{"formula": "La4NS3Cl3", "sg": "P63mc, No. 186", "case": "C incorporated on the N sublattice, 1/4 substitution", "xc": "r2SCAN meta-GGA", "lattice constant a [Å]": 9.462, "lattice parameter c [Å]": 7.053, "⟨dNN⟩ (dopant site, 4-fold coordination) [Å]": 2.401, "lattice volume change on a per-atom basis [%]": 0.448}
{"formula": "ordered BaSn0.5Ge0.5(010) surface", "sg": "Amm2, No. 38", "case": "d_slab = 7.7 Å", "xc": "r2SCAN+rVV10", "calculated band gap Eg [eV]": 0.00}